DFT results

- Br4 I1 K1 (I4/mcm): HSE06 theoretical bandgap energy 2.54 eV
- K3AgMn2Br8 (P-3m1): r2SCAN+U+rVV10 theoretical bandgap energy 2.95 eV